Simulation summary

With r²SCAN0, we obtain for CsCu2Cl2I [P21/m] a computed band gap of 4.5 eV. With DFT-r2SCAN, we obtain for CsRbMgCdSb2 [Pmm2] (1/1 superlattice) an energy of formation of -0.6 eV/atom.